hexagonal Sc2As (space group P-62m); r²SCAN; closest Sc–As contact distance: 2.70 Å
trigonal Ca3Mg2Au2P4 (space group P-3m1); r²SCAN; Pugh's ratio B/G: 1.68; speed of longitudinal sound waves: 5.09 km s⁻¹; shear wave velocity: 2.93 km s⁻¹; average acoustic velocity: 3.26 km s⁻¹; TD: 350 K; glass limit of κ_lat: 0.80 W/(m·K)
monoclinic In5Bi (space group C2/m); r²SCAN; bare plasma frequency ωpl: 7.61 eV; root-mean-square Fermi velocity: 11.6 ×10⁵ m/s; bulk resistivity × electron mean free path: 10.2 ×10⁻¹⁶ Ω m²; lowest Drude plasma frequency: 7.10 eV; max. plasma freq.: 8.20 eV; ρ0λ along the best axis: 8.82 ×10⁻¹⁶ Ω m²
orthorhombic Ca3Cu4Ge4 (space group Immm); r²SCAN; bare plasma frequency ωpl: 3.80 eV; root-mean-square Fermi velocity: 4.73 ×10⁵ m/s; bulk resistivity × electron mean free path: 17.4 ×10⁻¹⁶ Ω m²; lowest Drude plasma frequency: 3.42 eV; max. plasma freq.: 4.30 eV; ρ0λ along the best axis: 13.9 ×10⁻¹⁶ Ω m²
rhombohedral LaSc2Ir9 (space group R-3m); r²SCAN; ρ_calc: 15.8 g cm⁻³
monoclinic Cu2AgAu6 (space group C2/m); r²SCAN; mean Bader charge on copper atoms: 0.40 e; mean Bader charge on silver atoms: 0.20 e; mean Bader charge on gold atoms: -0.17 e
CsMg4Mn6O15 (space group Im-3m); r2SCAN+U; interband contribution to ε2 at 3 eV: 2.5; interband contribution to ε2 at 5 eV: 7.3
orthorhombic W3MnB4 (space group Pmm2); r²SCAN; interband contribution to ε2 at 0.5 eV: 55; interband contribution to ε2 at 0.75 eV: 51; interband contribution to ε2 at 1 eV: 45; interband contribution to ε2 at 1.25 eV: 35; interband contribution to ε2 at 1.5 eV: 31; interband contribution to ε2 at 2 eV: 23
monoclinic K3Sr2USe6 (space group C2/m); r2SCAN+rVV10; magnitude of the U spin magnetic moment with spin-orbit coupling: 1.22 μ_B
hexagonal PuZrB4 (space group P6/mmm); r²SCAN; interband contribution to ε2 at 0.5 eV: 24; interband contribution to ε2 at 0.75 eV: 27; interband contribution to ε2 at 1 eV: 30; interband contribution to ε2 at 1.25 eV: 27; interband contribution to ε2 at 1.5 eV: 29; interband contribution to ε2 at 2 eV: 21
monoclinic RhSbP (space group P21/c); GW (G₀W₀@r2SCAN); spectral weight of the quasiparticle peak at the VBM: 0.78; renormalisation factor Z at the conduction-band minimum: 0.77
Ag3FeBr6 (space group P21); r2SCAN+U+rVV10; volume: 27.4 A^3/atom